First-principles data

NiPd3Si4 (space group I4mm) was studied in DFT (r2SCAN), where its mean density of states in a window of roughly ±0.4 eV centred on E_F equals 0.264 states/eV per atom and its enthalpy of mixing ΔH_mix from the Pmmn end members NiSi and PdSi equals 34.41 meV per atom.
Within HSEsol, a neutral S vacancy (VS) in La5Pb3S (lanthanum lead sulfide) (space group P6_3/mcm, #193) (36-atom cell) is found to have a mean density of states in a window of roughly ±0.4 eV centred on E_F of 0.547 states/eV per atom.
Within HISS, intermetallic SrAg3Ga (space group I4mm, #107) is found to have a mean density of states in a window of roughly ±0.4 eV centred on E_F of 0.365 states/eV per atom.
Hf substituting for Ga in FeCo2Ga (space group Fm-3m) (25% Hf) was studied in DFT (PBEsol), where its mean density of states in a window of roughly ±0.4 eV centred on E_F equals 0.623 states/eV per atom, its spin polarization near the Fermi level equals -37.99 %, its net spin magnetisation per cell equals 20.25 μ_B and its highest spin magnetic moment among all atomic sites equals 2.830 μ_B.
Within DFT (PBEsol), a neutral Cu interstitial (Cu_i) in Ca2Ru3O8 (calcium ruthenium oxide) (space group C2/m, #12) (26-atom cell) is found to have a mean density of states in a window of roughly ±0.4 eV centred on E_F of 0.614 states/eV per atom, a spin polarization near the Fermi level of -6.92 % and a highest spin magnetic moment among all atomic sites of 0.429 μ_B.
Within DFT (r2SCAN), a neutral Ba vacancy (VBa) (14-fold site) in intermetallic Ba6Mg7 (space group R-3m, #166) (26-atom cell) is found to have a mean density of states in a window of roughly ±0.4 eV centred on E_F of 0.962 states/eV per atom.
A substitutional Sn impurity at the In site (SnIn) (site 1 of 3) in intermetallic Ti6TaIn5 (space group Cmmm, #65) (20% Sn) was studied in BEEF-vdW, where its mean density of states in a window of roughly ±0.4 eV centred on E_F equals 0.969 states/eV per atom.
Within hybrid DFT (HSE06), a substitutional Fe impurity at the Mo site (FeMo) (next to 6 Al and 8 Mo) in intermetallic Mo4Al3 (space group I4/mmm, #139) (1 in 20) is found to have a mean density of states in a window of roughly ±0.4 eV centred on E_F of 0.398 states/eV per atom.